DFT results

compound & symmetry & system & functional & density of states within about 0.4 eV of the Fermi level [states/eV per atom] \\
\hline
IrAg2Zn5 & C2/m & neutral Zn-on-Ir antisite, 32-atom cell & PBEsol & 0.295 \\